Calculated properties

When Ta2S [P4/nmm] is calculated with r2SCAN+rVV10, the avg. Bader charge (Ta) is 0.59 e and the avg. Bader charge (S) is -1.18 e.
We ran r2SCAN+rVV10 on K₃Os(SO₂)(CN)₄·H₂O [P-1] and found that its avg. Bader charge (K) is 0.88 e, its avg. Bader charge (Os) is 1.04 e, its avg. Bader charge (C) is 0.79 e, its avg. Bader charge (O) is -1.33 e, its avg. Bader charge (N) is -1.49 e and its avg. Bader charge (H) is 0.61 e.
When TaW2Mo [Imm2] is calculated with DFT-r2SCAN, the avg. Bader charge (Ta) is 0.73 e, the avg. Bader charge (W) is -0.33 e and the avg. Bader charge (Mo) is -0.07 e.
We ran DFT-r2SCAN on Zn₂Pd₃Ba [P6/mmm] and found that its avg. Bader charge (Ba) is 1.27 e, its avg. Bader charge (Pd) is -0.58 e and its avg. Bader charge (Zn) is 0.24 e.
We ran DFT-r2SCAN on Sr2PdPtO6 [R-3] and found that its avg. Bader charge (Sr) is 1.63 e, its avg. Bader charge (Pd) is 1.42 e, its avg. Bader charge (Pt) is 1.62 e and its avg. Bader charge (O) is -1.05 e.
We ran DFT-r2SCAN on BiMg₅Y₆ [Immm] and found that its avg. Bader charge (Y) is 1.05 e, its avg. Bader charge (Mg) is -0.83 e and its avg. Bader charge (Bi) is -2.13 e.
When MnAg₂CsCl₆ [P-1] is calculated with r2SCAN+U+rVV10, the avg. Bader charge (Cs) is 0.90 e, the avg. Bader charge (Ag) is 0.74 e, the avg. Bader charge (Mn) is 1.46 e and the avg. Bader charge (Cl) is -0.64 e.
We ran DFT-r2SCAN on Y₄CSe [P2/m] and found that its avg. Bader charge (Y) is 1.10 e, its avg. Bader charge (C) is -2.50 e and its avg. Bader charge (Se) is -1.75 e.
We ran DFT-r2SCAN on Cs2Sb2B2O7 [P-3m1] and found that its avg. Bader charge (Cs) is 0.86 e, its avg. Bader charge (Sb) is 1.85 e, its avg. Bader charge (B) is 2.44 e and its avg. Bader charge (O) is -1.47 e.
When PtO₅P [C2/c] is calculated with DFT-r2SCAN, the avg. Bader charge (Pt) is 2.00 e, the avg. Bader charge (P) is 3.87 e and the avg. Bader charge (O) is -1.17 e.
When FrKTe2 [P-62m] is calculated with r2SCAN+rVV10, the avg. Bader charge (Fr) is 0.74 e, the avg. Bader charge (K) is 0.82 e and the avg. Bader charge (Te) is -0.78 e.
We ran r2SCAN+rVV10 on Al₄CdSb₄S [R3m] and found that its avg. Bader charge (Cd) is 0.75 e, its avg. Bader charge (Al) is 1.86 e, its avg. Bader charge (Sb) is -1.75 e and its avg. Bader charge (S) is -1.21 e.
We ran DFT-r2SCAN on CuPd₄Sb₂ [P4/mmm] and found that its avg. Bader charge (Pd) is -0.31 e, its avg. Bader charge (Cu) is 0.26 e and its avg. Bader charge (Sb) is 0.50 e.
We ran DFT-r2SCAN on Zn₁₃Rb [Fm-3c] and found that its avg. Bader charge (Rb) is 0.69 e and its avg. Bader charge (Zn) is -0.05 e.
When ordered Rb₀.₅K₁.₅CuAs [Pm] is calculated with r2SCAN+rVV10, the avg. Bader charge (Rb) is 0.70 e, the avg. Bader charge (K) is 0.74 e, the avg. Bader charge (Cu) is -0.15 e and the avg. Bader charge (As) is -1.31 e.
When Zn₂Ca₂I [P6₃/mmc] is calculated with r2SCAN+rVV10, the avg. Bader charge (Ca) is 1.40 e, the avg. Bader charge (Zn) is -0.94 e and the avg. Bader charge (I) is -0.93 e.
When Rh5Zn [C2/m] is calculated with DFT-r2SCAN, the avg. Bader charge (Rh) is -0.10 e and the avg. Bader charge (Zn) is 0.51 e.
When FeCuZn3 [P21/m] is calculated with DFT-r2SCAN, the avg. Bader charge (Fe) is 0.12 e, the avg. Bader charge (Cu) is -0.23 e and the avg. Bader charge (Zn) is 0.04 e.
We ran r2SCAN+U on BiCrGeO5 [P-1] and found that its avg. Bader charge (Bi) is 2.00 e, its avg. Bader charge (Cr) is 1.92 e, its avg. Bader charge (Ge) is 2.44 e and its avg. Bader charge (O) is -1.27 e.
We ran DFT-r2SCAN on Ga₃Ho [R-3m] and found that its avg. Bader charge (Ho) is 1.40 e and its avg. Bader charge (Ga) is -0.47 e.
We ran DFT-r2SCAN on TaHoCa₂O₆ [P2₁/c] and found that its avg. Bader charge (Ca) is 1.60 e, its avg. Bader charge (Ho) is 2.17 e, its avg. Bader charge (Ta) is 3.01 e and its avg. Bader charge (O) is -1.40 e.
We ran DFT-r2SCAN on Al₃Ca₃Ba₂Ge₄ [P-62m] and found that its avg. Bader charge (Ba) is 1.20 e, its avg. Bader charge (Ca) is 1.36 e, its avg. Bader charge (Al) is 0.81 e and its avg. Bader charge (Ge) is -2.22 e.
We ran DFT-r2SCAN on CsRaSiO3(OH) [P21] and found that its avg. Bader charge (Cs) is 0.84 e, its avg. Bader charge (Ra) is 1.68 e, its avg. Bader charge (H) is 0.61 e, its avg. Bader charge (Si) is 3.28 e and its avg. Bader charge (O) is -1.60 e.
When SrMg3 [Fm-3m] is calculated with DFT-r2SCAN, the avg. Bader charge (Sr) is 1.09 e and the avg. Bader charge (Mg) is -0.36 e.
When SnAgPr [P6₃mc] is calculated with DFT-r2SCAN, the avg. Bader charge (Pr) is 1.49 e, the avg. Bader charge (Ag) is -0.69 e and the avg. Bader charge (Sn) is -0.81 e.
We ran r2SCAN+U on CoCaLiF₆ [C2/c] and found that its avg. Bader charge (Li) is 0.92 e, its avg. Bader charge (Ca) is 1.72 e, its avg. Bader charge (Co) is 2.00 e and its avg. Bader charge (F) is -0.77 e.
When ordered CdGe₀.₅Si₀.₅As₂ [I-4] is calculated with r2SCAN+rVV10, the avg. Bader charge (Cd) is 0.56 e, the avg. Bader charge (Ge) is 0.55 e, the avg. Bader charge (Si) is 1.38 e and the avg. Bader charge (As) is -0.76 e.
When Zn₁₇Ho₂ [P6₃/mmc] is calculated with DFT-r2SCAN, the avg. Bader charge (Ho) is 1.53 e and the avg. Bader charge (Zn) is -0.18 e.
When perovskite ZrBaS₃ is calculated with r2SCAN+rVV10, the avg. Bader charge (Ba) is 1.53 e, the avg. Bader charge (Zr) is 2.21 e and the avg. Bader charge (S) is -1.25 e.
We ran DFT-r2SCAN on Ru₅FeSc₆ [Immm] and found that its avg. Bader charge (Sc) is 1.47 e, its avg. Bader charge (Fe) is -0.75 e and its avg. Bader charge (Ru) is -1.61 e.
When AuAg₃S₂ [I4₁32] is calculated with DFT-r2SCAN, the avg. Bader charge (Ag) is 0.42 e, the avg. Bader charge (Au) is 0.02 e and the avg. Bader charge (S) is -0.64 e.
We ran DFT-r2SCAN on PdNi₃Zr₃As₄ [Pm] and found that its avg. Bader charge (Zr) is 1.63 e, its avg. Bader charge (Ni) is -0.21 e, its avg. Bader charge (Pd) is -0.43 e and its avg. Bader charge (As) is -0.96 e.